Computed values

Within DFT (r2SCAN), WNiSi (No. 38) (remark: doubtful: it includes the strain energy of another functional's geometry) is found to have a formation energy of -0.25 eV/atom.
Ge₃Sc₂Se₃Te₃ (No. 12) was studied in SevenNet-0 (machine-learned potential), where its formation energy equals -0.66 eV/atom.
A sheet of MgCaCl4 was studied in DFT (PBE), where its formation energy equals -2.13 eV/atom.
Within DFT (r2SCAN), PtNiGeSi (No. 99) (remark: doubtful: it includes the strain energy of another functional's geometry) is found to have a formation energy of -0.30 eV/atom.
ordered GeS₀.₈Se₀.₂ (No. 71) was studied in DFT (PBE), where its formation energy equals -0.20 eV/atom.
HfCoNiSi₂ (No. 22) (ordered variant in F222) was studied in SevenNet-0 (machine-learned potential), where its formation energy equals -0.79 eV/atom.
Within DFT (PBE), Ti₂MoAlC₂ (No. 186) is found to have a formation energy of -0.68 eV/atom.
Within rev-vdW-DF2, Pd2Se3S (P21) is found to have a formation energy of -0.28 eV/atom.